Calculated properties

r2SCAN predicts that the (111) surface of L12 Al3Dy (film 7.3 angstroms in thickness) has a DOS near E_F (about ±0.2 eV) of 1.290 states/eV per atom, a spin polarization near the Fermi level of -64.21 % and a largest local magnetic moment (spin contribution) of 4.856 μ_B.
HSE06 predicts that monoclinic Al2In2Sc4ON7 (Cm, monoclinic) (intermediate defect pair) (remark: doubtful: it includes the strain energy of another functional's geometry) has an energy change ΔE on forming the pair from isolated defects of 0.298 eV.
SevenNet-0 (machine-learned potential) predicts that monoclinic Al8AsP3Sb4 (C2, monoclinic) has an atomic volume of 25 Å³/atom.
vdW-DF gives the (100) surface of orthorhombic FeYO3 (Pnma, orthorhombic) (film 5.5 angstroms in thickness) a net magnetization of 0.7 μB/atom.
PET-MAD-S 1.6 (machine-learned potential) gives gold at the copper position in cubic CuIr7 (Fm-3m, cubic) (1 of 4 replaced) a substitution energy E_sub of 1.0 eV.
r2SCAN predicts that a neutral Ag-on-In antisite (site 2 of 2) in Ti12AgIn3 (P4/mmm) (32-atom cell) has a DOS near E_F (about ±0.4 eV) of 1.282 states/eV per atom.
r2SCAN+rVV10 predicts that a neutral tellurium vacancy defect in trigonal HfTe2 (P-3m1, trigonal) ((0001)-oriented, in-plane biaxial strain of -2.4%, supercell size 27 atoms) (remark: doubtful) has a DOS near E_F (about ±0.4 eV) of 0.416 states/eV per atom.
r2SCAN+D3(BJ) gives monoclinic Bi2STeI2 (Pm, monoclinic) a calculated direct gap E_g,dir of 1.853 eV.
PET-OMat-S (machine-learned potential) predicts that cubic InNiCoHf (F-43m, cubic) has an E_f of -0.3 eV/atom.
r2SCAN predicts that tetragonal Mo2W3Si10 (I4/mmm, tetragonal) has a DOS near E_F (about ±0.4 eV) of 0.099 states/eV per atom.
HSE06+BSE gives a 2D form of rhombohedral MgI2 (R-3m, rhombohedral) (number of layers: 1) a ground-state direct-exciton binding energy of 1.263 eV and an optical gap (lowest bright exciton) of 3.915 eV.
EV93 gives the (010) surface of monoclinic AlZnCu4 (C2/m, monoclinic) (film 3.5 angstroms in thickness) a workfunction of 3.9 eV.
PBEsol gives iron at the nickel position in cubic Ni4CeMg (F-43m, cubic) (1 of 32 replaced) (remark: doubtful: the moment doesn't fit the electron count, so bands are partly filled on this k-mesh) a calculated ε(lowest unoccupied) − ε(highest occupied) of 0.000 eV.
HSEsol gives niobium at the silicon position in fluorite-type CoSi2 (Fm-3m, cubic) (1 of 16 replaced) a DOS near E_F (about ±0.4 eV) of 0.293 states/eV per atom.
LDA gives the (010) surface of orthorhombic Al5ZnSc6 (Cmmm, orthorhombic) (film 21.2 angstroms in thickness) (remark: doubtful: it includes the strain energy of another functional's geometry) a specific surface energy of 1.6 J/m².
HSE06 gives the (10-10) surface of trigonal Mo2Ta2CN (P-3m1, trigonal) (film 13.4 angstroms in thickness) a workfunction of 3.8 eV.
r2SCAN gives the (010) surface of monoclinic ZrAg2Sr2S5 (C2/m, monoclinic) (film 7.7 angstroms in thickness) an ionization potential of 5.6 eV.
r2SCAN+D3(BJ)-ATM predicts that the (110) surface of pyrite-type MgO2 (film 5.1 angstroms in thickness) has an ionization potential of 5.0 eV.
PBEsol gives the (110) surface of Heusler GaRu2Mn (Fm-3m, cubic) (film 8.4 angstroms in thickness) (remark: not the ground state) a net magnetization of 0.6 μB/atom.
HISS+SOC predicts that the (11-20) surface of trigonal Al2Cu2Pt (P3m1, trigonal) (film 8.1 angstroms in thickness) has a DOS near E_F (about ±0.2 eV) of 0.334 states/eV per atom.
r2SCAN gives cadmium at the magnesium position (14-fold site) in tetragonal Zn4YMg8 (I4/mmm, tetragonal) (1 of 32 replaced) a substitution energy E_sub of -0.1 eV.
r2SCAN gives a neutral germanium vacancy defect in triclinic Hf3Ge (P1, triclinic) (in the germanium-rich limit, using a cell of 32 atoms) a formation energy E_f of 4.0 eV.
r2SCAN+rVV10 gives Ni substituting for Fe in ScCoFeGe2 (I-4m2) (1 in 5) a DOS near E_F (about ±0.4 eV) of 0.599 states/eV per atom.
PBEsol+D3(BJ) gives a thin film exposing the (010) face of CdMgS2 (roughly 13 Å in thickness, outermost Mg sites occupied by Hg) (remark: doubtful) a workfunction of 5.0 eV.